Calculated properties

a bilayer of α-In2Se3-type In2S3 (fourfold side up) on α-In2Se3-type In2S3 (fourfold side down) midway between AbBcA BaCcB and AbBcA CbAaC stacking, at -4% biaxial strain, sites lettered from the bottom, anions in capitals by optB86b-vdW (remark: not checked against measurements; a layer's own planes slip at some shifts, so it may keep its form only by symmetry) → E_tot − E_tot(AbBcA BaCcB stacking) 16.72 meV per unit cell, vdW gap d_vdW (atomic plane to atomic plane) 3.089 angstrom